Simulation summary

Within PBE0-D3(BJ), gaseous Sb(OiPr)3 is found to have a shortest Sb-O bond in the coordination sphere of the central atom of 1.939 Å, an upper end of the range of central Sb to ligand O distances of 1.959 Å, a partial charge on the central Sb from IAO population analysis of 1.44 e and a q_Bader(Sb), central atom of 1.91 e.

Within ωB97X-D3(BJ), gaseous SbO(OH)2 (name: dihydroxooxoantimony) is found to have a min. Sb-O distance (centre to ligand) of 1.933 Å, a longest centre–ligand distance r_max(Sb–O) of 1.964 Å, a smallest angle subtended at antimony by two bonded oxygen atoms of 94 deg and a widest angle at antimony between two Sb–O bonds of 101 deg.